Relaxed structures from a DFT study of Sc on Ga's site next to interstitial N in GaN (P63mc)

They can include metastable forms, forms that only their symmetry keeps from distorting, and reference structures, such as a clean host or a free molecule. Many lattices were held, and may come from another functional. Learned potentials proposed many of the starting structures, and made any amorphous part.

A supercell with the defect (35 Ga, 37 N and 1 Sc atoms, charge +2, net moment 1 μB), relaxed in r2SCAN:
73
Lattice="-7.9599 2.7574 5.1846 7.9599 -2.7574 5.1846 4.7759 8.2721 5.1846" pbc="T T T"
N 1.258 -0.433 1.646
N -0.052 1.946 1.953
Ga -1.581 0.948 2.598
Ga 1.549 1.265 2.702
N 6.383 -1.839 4.547
N -1.554 0.923 4.535
N 4.784 0.917 4.534
N 3.166 3.644 4.537
N -0.007 3.694 4.539
N 1.593 0.921 4.576
N -3.187 3.668 4.55
Ga 4.81 -0.9 5.186
Ga -3.141 1.83 5.173
Ga 3.216 1.832 5.183
Ga -0.015 1.871 5.187
Ga 6.358 1.862 5.179
Ga -1.6 4.596 5.187
Ga 1.59 4.586 5.182
Ga 4.744 4.574 5.166
Ga 3.14 7.349 5.169
N 6.651 6.833 6.821
N 4.801 -0.907 7.118
N -3.153 1.824 7.135
N 3.207 1.833 7.115
N -0.008 1.87 7.118
N 6.331 1.874 7.125
N 8.013 4.496 7.14
N -4.767 4.591 7.129
N -1.609 4.598 7.133
N 1.594 4.586 7.13
N 4.762 4.589 7.127
N -0.018 7.324 7.117
N 3.147 7.373 7.133
Ga 1.592 1.018 7.719
Ga 0.094 9.138 7.715
Ga -1.54 0.918 7.783
Ga 4.783 0.92 7.785
Ga 7.918 1.007 7.777
Ga 3.158 3.638 7.774
Ga 9.589 3.601 7.784
Ga -3.18 3.666 7.781
Ga -0.016 3.704 7.779
Ga 6.367 3.682 7.778
Ga -4.757 6.437 7.78
Ga -1.604 6.424 7.787
Ga 1.539 6.412 7.777
Ga 8.247 6.222 7.89
Ga 4.433 6.255 7.917
N -3.355 9.103 9.648
N 1.586 1.09 9.672
N -0.019 3.721 9.722
N 3.204 3.691 9.713
N 6.358 3.672 9.716
N 9.525 3.666 9.727
N 1.619 6.401 9.715
N -1.598 6.459 9.735
N 0.158 9.097 9.669
N 4.782 6.44 9.761
N 7.97 6.425 9.766
Sc -1.608 10.092 9.774
Ga -0.015 1.899 10.368
Ga 3.201 1.866 10.357
Ga 7.941 4.55 10.371
Ga 1.6 4.577 10.361
Ga 4.785 4.563 10.371
Ga 0.032 7.308 10.369
Ga 3.153 7.379 10.371
Ga 6.377 7.356 10.396
N 1.611 4.557 12.312
N 4.778 4.567 12.297
N 3.159 7.365 12.3
N 6.369 7.35 12.439
Ga 4.688 6.381 12.889

A supercell with the defect (35 Ga, 37 N and 1 Sc atoms, charge +2, net moment 1 μB), relaxed in HSE06:
73
Lattice="-7.9599 2.7574 5.1846 7.9599 -2.7574 5.1846 4.7759 8.2721 5.1846" pbc="T T T"
N 1.269 -0.434 1.648
N -0.048 1.942 1.955
Ga -1.58 0.946 2.599
Ga 1.553 1.28 2.71
N 6.384 -1.841 4.547
N -1.555 0.922 4.536
N 4.783 0.917 4.534
N 3.166 3.645 4.537
N -0.007 3.693 4.538
N 1.592 0.922 4.577
N -3.188 3.668 4.551
Ga 4.813 -0.899 5.187
Ga -3.142 1.829 5.172
Ga 3.217 1.833 5.183
Ga -0.017 1.871 5.188
Ga 6.359 1.861 5.178
Ga -1.6 4.595 5.186
Ga 1.588 4.585 5.181
Ga 4.743 4.575 5.166
Ga 3.141 7.346 5.169
N 6.653 6.842 6.825
N 4.804 -0.908 7.117
N -3.152 1.823 7.137
N 3.208 1.833 7.114
N -0.007 1.871 7.118
N 6.332 1.874 7.126
N 8.011 4.502 7.142
N -4.768 4.594 7.131
N -1.609 4.599 7.134
N 1.594 4.586 7.131
N 4.759 4.588 7.129
N -0.02 7.324 7.117
N 3.146 7.369 7.135
Ga 1.594 1.023 7.716
Ga 0.099 9.136 7.712
Ga -1.537 0.919 7.782
Ga 4.784 0.92 7.784
Ga 7.917 1.005 7.775
Ga 3.157 3.634 7.773
Ga 9.586 3.601 7.782
Ga -3.18 3.668 7.78
Ga -0.017 3.703 7.779
Ga 6.366 3.681 7.778
Ga -4.756 6.441 7.778
Ga -1.605 6.425 7.786
Ga 1.534 6.412 7.776
Ga 4.414 6.242 7.925
Ga 8.262 6.218 7.897
N -3.352 9.104 9.649
N 1.588 1.088 9.667
N -0.019 3.719 9.723
N 3.203 3.692 9.713
N 6.358 3.672 9.717
N 9.525 3.666 9.727
N 1.617 6.402 9.715
N -1.598 6.458 9.736
N 0.156 9.1 9.665
N 4.779 6.438 9.761
N 7.971 6.424 9.767
Sc -1.606 10.094 9.757
Ga -0.011 1.897 10.366
Ga 3.199 1.866 10.356
Ga 7.941 4.548 10.371
Ga 1.599 4.578 10.36
Ga 4.785 4.561 10.372
Ga 0.031 7.312 10.367
Ga 3.151 7.379 10.373
Ga 6.376 7.355 10.392
N 1.61 4.558 12.312
N 4.778 4.569 12.297
N 3.158 7.365 12.302
N 6.369 7.35 12.443
Ga 4.685 6.38 12.887

A supercell with the defect (35 Ga, 37 N and 1 Sc atoms, charge +2, net moment 1 μB), relaxed in PBEsol:
73
Lattice="-7.9599 2.7574 5.1846 7.9599 -2.7574 5.1846 4.7759 8.2721 5.1846" pbc="T T T"
N 1.26 -0.428 1.615
N -0.053 1.946 1.955
Ga -1.58 0.949 2.6
Ga 1.549 1.254 2.697
N 6.382 -1.839 4.548
N -1.554 0.923 4.536
N 4.783 0.917 4.536
N 3.167 3.645 4.54
N -0.006 3.694 4.54
N 1.592 0.921 4.575
N -3.186 3.669 4.552
Ga 4.809 -0.9 5.185
Ga -3.14 1.831 5.176
Ga 3.214 1.832 5.182
Ga -0.014 1.87 5.187
Ga 6.358 1.862 5.181
Ga -1.599 4.596 5.189
Ga 1.59 4.586 5.183
Ga 4.745 4.576 5.167
Ga 3.141 7.349 5.17
N 6.663 6.832 6.785
N 4.8 -0.908 7.119
N -3.151 1.825 7.136
N 3.206 1.833 7.117
N -0.008 1.869 7.119
N 6.332 1.874 7.127
N 8.012 4.496 7.141
N -4.767 4.591 7.131
N -1.609 4.599 7.134
N 1.594 4.586 7.131
N 4.764 4.59 7.127
N -0.017 7.325 7.118
N 3.149 7.374 7.132
Ga 1.591 1.019 7.722
Ga 0.095 9.138 7.717
Ga -1.541 0.917 7.786
Ga 4.783 0.921 7.786
Ga 7.92 1.006 7.78
Ga 3.158 3.639 7.776
Ga 9.588 3.603 7.786
Ga -3.179 3.667 7.783
Ga -0.016 3.703 7.782
Ga 6.368 3.682 7.78
Ga -4.759 6.437 7.783
Ga -1.603 6.425 7.789
Ga 1.54 6.411 7.779
Ga 8.239 6.228 7.884
Ga 4.435 6.257 7.917
N -3.359 9.102 9.648
N 1.585 1.09 9.677
N -0.019 3.721 9.723
N 3.203 3.69 9.714
N 6.358 3.673 9.718
N 9.525 3.666 9.729
N 1.618 6.4 9.716
N -1.597 6.458 9.736
N 0.16 9.097 9.673
N 4.781 6.439 9.762
N 7.969 6.426 9.764
Sc -1.611 10.09 9.76
Ga -0.016 1.899 10.371
Ga 3.201 1.865 10.36
Ga 1.6 4.576 10.363
Ga 4.784 4.562 10.372
Ga 7.941 4.551 10.37
Ga 0.031 7.308 10.372
Ga 3.151 7.379 10.372
Ga 6.376 7.355 10.396
N 1.611 4.557 12.313
N 4.778 4.565 12.297
N 3.158 7.365 12.3
N 6.369 7.349 12.442
Ga 4.684 6.378 12.89

A supercell with the defect (35 Ga, 37 N and 1 Sc atoms, charge +2, net moment 1 μB), relaxed in RPBE:
73
Lattice="-7.9599 2.7574 5.1846 7.9599 -2.7574 5.1846 4.7759 8.2721 5.1846" pbc="T T T"
N -0.053 1.948 1.955
Ga -1.579 0.95 2.6
Ga 1.549 1.254 2.701
N 6.383 -1.839 4.548
N -1.554 0.924 4.536
N 4.785 0.917 4.535
N 3.167 3.643 4.539
N -0.005 3.695 4.54
N 1.593 0.917 4.578
N -3.186 3.668 4.552
Ga 4.81 -0.9 5.185
Ga -3.141 1.832 5.177
Ga 3.216 1.83 5.182
Ga -0.013 1.872 5.186
Ga 6.359 1.863 5.18
Ga -1.599 4.596 5.188
Ga 1.592 4.587 5.182
Ga 4.746 4.576 5.167
Ga 3.142 7.351 5.171
N 6.639 6.818 6.794
N 6.011 7.833 6.806
N 4.801 -0.906 7.118
N -3.156 1.827 7.136
N 3.208 1.833 7.116
N -0.009 1.871 7.119
N 6.33 1.875 7.126
N 8.014 4.495 7.141
N -4.767 4.585 7.13
N -1.609 4.599 7.134
N 1.596 4.586 7.13
N 4.765 4.591 7.126
N -0.017 7.324 7.117
N 3.149 7.377 7.132
Ga 1.591 1.021 7.72
Ga 0.097 9.137 7.715
Ga -1.541 0.918 7.785
Ga 4.784 0.92 7.788
Ga 7.919 1.009 7.779
Ga 3.16 3.64 7.774
Ga 9.592 3.601 7.786
Ga -3.179 3.667 7.782
Ga -0.015 3.705 7.781
Ga 6.368 3.683 7.779
Ga -4.757 6.433 7.781
Ga -1.602 6.425 7.79
Ga 1.542 6.412 7.777
Ga 8.239 6.228 7.889
Ga 4.444 6.262 7.916
N -3.357 9.103 9.647
N 1.585 1.087 9.679
N -0.019 3.722 9.723
N 3.204 3.69 9.713
N 6.358 3.673 9.716
N 9.526 3.668 9.729
N 1.62 6.4 9.715
N -1.596 6.46 9.736
N 0.158 9.099 9.675
N 4.786 6.442 9.764
N 7.966 6.428 9.768
Sc -1.611 10.09 9.755
Ga -0.016 1.899 10.371
Ga 3.202 1.863 10.36
Ga 1.601 4.576 10.362
Ga 4.785 4.564 10.37
Ga 7.941 4.551 10.369
Ga 0.032 7.309 10.372
Ga 3.152 7.38 10.37
Ga 6.377 7.356 10.403
N 1.613 4.555 12.311
N 4.779 4.564 12.296
N 3.158 7.368 12.299
N 6.369 7.35 12.444
Ga 4.683 6.378 12.886
